Computed values

| formula | space group | system | theory | total net spin on magnesium atoms [electrons] | total net spin on nitrogen atoms [electrons] | total net spin on oxygen atoms [electrons] | total net spin on silicon atoms [electrons] |
|---|---|---|---|---|---|---|---|
| alpha-quartz SiO2 | P3221 | Mg on Si's site next to N on O's site, charge 0, spin 1/2, about C1 symmetry | HSE06 | 0.00 | 0.72 | 0.26 | 0.02 |